Simulation summary

DFT (r2SCAN) gives the neutral Ti vacancy (14-fold site) in Ti5GaSi2 (titanium gallium silicide) (#140) (32-atom cell) an average outward relaxation of the first-neighbor shell around the defect of -0.006 Å and a largest host-atom relaxation distance of 0.109 Å.
DFT (r2SCAN) gives a neutral C vacancy in CsCuC2 (P42/mmc) (32-atom cell) an average outward relaxation of the first-neighbor shell around the defect of -0.597 Å and a largest host-atom relaxation distance of 0.597 Å.